According to revPBE, a nanosheet of Al$_3$In$_2$GaTe$_3$Se$_3$ (remark: doubtful: it includes the strain energy of another functional's geometry) has an energy of mixing from In5GaTe3Se3 and Al5GaTe3Se3 as such sheets of -11.90 meV/atom.